First-principles data

Q: What does PBEsol give for the (110) face of cubic TiTaNbIr (F$\bar{4}$3m) (6.7 Å thick)?
A: The vacuum work function is 4.52 eV.

Q: What does r2SCAN give for a (010) film of Ti3V2C5 (about 8 Å thick, with Ta for the outermost Ti)?
A: The vacuum work function is 3.66 eV.